Formula & System & Method & Remark & Result \\
\hline
hexagonal lanthanum sesquioxide & iron substituting for lanthanum (Fe_La), in its lowest form at each charge & DD-r²SCAN & not checked against measurements & relaxation volume ΔV_rel of the 0 charge state -3.3 Å³ \\
splitting of the silicon model compound Si(SiH3)F2-SiH3 at the Si-Si bond by H3PO4 in water & 3 further explicit waters, etchant at 1 mol/L, associative path & r²SCAN-D4/SMD//B3LYP-D4 & this method missed its lab check; the change with temperature is unreliable & log10 of the reaction rate per bond in 1/s from the Eyring equation at 80 °C with 1 M etchant -1.3; log10 of the reaction rate per bond in 1/s from the Eyring equation at 160 °C with 1 M etchant -0.6 \\
gas-phase dissociation InMe(NH2)⁺ → InMe⁺ + NH2 & - & ωB97M-V//ωB97X-D3(BJ) & not checked against measurements & dissociation energy D_0 2.85 eV \\
OH-terminated α-cristobalite SiO2(101) bearing 4.9 single Si–OH groups per square nanometer & N atom (in C4H13N2Si; bonded to 2 C and Si; accepting an H bond from O) of the adsorbed product of the step O-H* + SiH(NMe2)3 → O-SiH(NMe2)2* + HNMe2, coverage 0.61 per nm² & PBEsol ΔSCF on r²SCAN+rVV10 geometries & not checked against measurements; the product may have lower forms & N 1s XPS chemical shift vs. gas-phase SiH[N(CH3)2]3 (N bonded to 2 C and Si) 0.71 eV \\